SnTiNb2S8, sheet
functional: PBEsol
density of states within about 0.4 eV of the Fermi energy: 0.382 states/eV per atom